Simulation summary

fluorite-type Sn₂Pt, (111) surface plane, 3.7 Å slab; DFT (PBEsol); theoretical band gap 0.00 eV
In₃PAsSb (space group Pm), neutral indium-on-arsenic antisite defect (site 1 of 2), 24-site supercell; DFT (PBE); mean outward shift of the defect site's first shell of neighbours 0.116 Å; largest shift of a host atom 0.285 Å
Ge₅Sn (space group I4̄m2), (100) surface plane, 4.1 Å slab, dangling bonds saturated with H; DFT (PBEsol); theoretical band gap 1.31 eV
β-Si3N4 (space group P63/m), C substituting for N (site 1 of 2), 3.12% C; DFT (PBE); net spin moment of the cell 1 μB; largest spin moment on one atom 0.227 μB
W₃NbS₄Se₄ (space group P3m1), neutral tungsten vacancy defect (site 2 of 3), 36-atom cell, chemical potentials of the pure elements; DFT (PBE) (remark: doubtful: it includes the strain energy of another functional's geometry); formation energy 5.07 eV
SnSiS₂Te₂ (space group Pm), isolated sheet, 1-layer; DFT-LDA; theoretical band gap 0.00 eV
SiGe5C2 (space group P-42m); GFN1-xTB (tight binding); bulk modulus 97 GPa
Ga₂AlIn₃S₃Se₃, isolated sheet; PET-MAD-S 1.6 (machine-learned potential) (remark: doubtful: the cell and its end members may not have kept one structure); energy of mixing from InGaSSe and InAlSSe as such sheets -3.019 meV/atom
Ga₃AlLu₄O₁₂ (space group R3); MS2; electron effective mass 0.33 m_e
tetragonal lanthanum niobate, titanium on the niobium site, 1 in every 4 substituted; DFT (PBE); net spin moment of the cell 1 μB; largest spin moment on one atom 0.137 μB
ZnCdAsI (space group R3m), (112̄0) surface plane, 6.6 Å slab; DFT (PBE) (remark: doubtful: it includes the strain energy of another functional's geometry); surface energy 0.15 J/m2
Pd₂Pt₃ (space group C2/m), nickel on the palladium site, 1 in every 12 substituted; DFT (PBEsol); substitution energy 0.05 eV